Computed values

YAgO2 (space group P63/mmc) by HSE -> formation energy -2.4 eV per atom
La2CoNiCu2Si4 (space group P21/m), 2 + 2 superlattice by r²SCAN -> crystallographic density D$_{x}$ 6.407 g/cm³, mean nearest-neighbour (NN) spacing 2.517 Å, a-axis lattice constant 8.236 Å, b-axis lattice constant 4.114 Å, c-axis lattice parameter 9.713 Å, β angle of the conventional unit cell 90.04 degrees